{"formula": "MnTl₂Cl₂Br₄", "sg": "I4/mmm", "xc": "PBEsol", "remark": "without LO-TO splitting", "maximum zone-center phonon frequency (no LO-TO splitting) [1/cm]": 356}
{"formula": "Cu₂BaO₃", "sg": "Cmmm", "case": "neutral Cu self-interstitial, 36-atom cell, chemical potentials of the pure elements", "xc": "HSE06", "remark": "doubtful: it includes the strain energy of another functional's geometry", "formation energy [eV]": 0.85}
{"formula": "ordered Ge₀.₂Si₀.₈C", "sg": "C2", "case": "neutral C-site vacancy (site 3 of 3), 40-atom cell, chemical potentials of the pure elements", "xc": "HSE06", "remark": "doubtful: it includes the strain energy of another functional's geometry", "formation energy [eV]": 3.58}
{"formula": "Pt₃La₃Ge", "sg": "P1̄", "case": "Sb at the Ge position, substituted fraction x = 1/4", "xc": "optB88-vdW", "remark": "doubtful: it includes the strain energy of another functional's geometry", "energy of substitution [eV]": -0.08}
{"formula": "ordered Sr₀.₅Ca₀.₅CuAs", "sg": "P3̄m1", "case": "(112̄0) surface plane, 8.3 Å slab", "xc": "HSE06", "electron affinity (EA) [eV]": 2.75}
{"formula": "In₅PdZr", "sg": "P4/mmm", "case": "neutral Pd-site vacancy, 28-atom host supercell", "xc": "MS-PBEl", "density of states N(E) averaged over approximately EF ± 0.4 eV [states/eV per atom]": 0.461}
{"formula": "Pb₃SSe₂", "sg": "P1̄", "case": "P at the Se position (site 1 of 2), substituted fraction x = 1/8", "xc": "HSE06", "remark": "doubtful", "energy of substitution [eV]": 2.00}
{"formula": "SnNbZr", "sg": "I4/mmm", "case": "Si at the Sn position, substituted fraction x = 1/10", "xc": "PBEsol", "density of states N(E) averaged over approximately EF ± 0.4 eV [states/eV per atom]": 0.582}